DFT results

bulk YF3 in Pnma, etch reaction YF3(s) + 3 HCOOH(g) → Y(HCOO)3(g) + 3 HF(g)
functional: RPBE//r2SCAN+rVV10
remark: only r2SCAN+rVV10 has a lab check's verdict
overall reaction energy per atom removed: 2.55 eV